zinc-blende ZnS, Au substituting for Zn (Au(Zn)), charge -1, atom: Zn with 4 S at 2.28 to 2.35 Å, 3.8 Å from the defect; DFT (r2SCAN); ground-state Bader charge of Zn 0.94 e; Bader charge difference Δq of Zn (defective minus pristine crystal) 0.00 e
hydroxyl-covered wurtzite-type ZnO(0001) bearing 5.6 bridge-bonded OH groups per square nanometer, surface Zn atom (bonded to 5 O; 1.2 Å below the adsorbate-free surface's top heavy atom; one of 2 alike) beside intact adsorbed iPrOH, coverage 0.92 per nm²; r²SCAN on r²SCAN+rVV10 geometries (remark: the slab has an unscreened polarization field; at best metastable, as a reacted form is lower; a bond of the surface opens); ground-state Bader charge of Zn 1.33 e; final-state Bader charge of Zn, including the core-hole charge 1.91 e; initial-state Zn 2p3/2 CLS range over like atoms (max − min) 0.09 eV
one zinc atom on free-standing monolayer 1H-MoSe₂ with oxygen in place of one selenium of the upper face, where it lands from above; r²SCAN+rVV10; Bader charge of Zn 0.22 e; μ_Zn (Hirshfeld) 0.00 μ_B; M_tot 0.0 μ_B; shortest Zn-O distance 2.24 Å
beta-gallium sesquioxide, complex of Zn substituting for Ga and Li at an interstitial site (Zn(Ga)–Liᵢ), charge 0, on the Ga site with 6 O at 1.94 to 2.07 Å, atom: Zn with 6 O at 1.91 to 2.29 Å and 1 Li at 2.25 Å, part of the defect; DFT (r2SCAN); ground-state Bader charge of Zn 1.35 e